{"formula": "Ni10HfCa", "sg": "P6/mmm, hexagonal", "xc": "GGA-PBEsol", "unit-cell edge length a [angstrom]": 4.723, "lattice parameter c [angstrom]": 7.816}
{"formula": "ZrGeO4", "sg": "Pmn21, orthorhombic", "xc": "r²SCAN", "unit-cell edge length a [angstrom]": 3.096, "b [angstrom]": 9.332, "lattice parameter c [angstrom]": 4.614}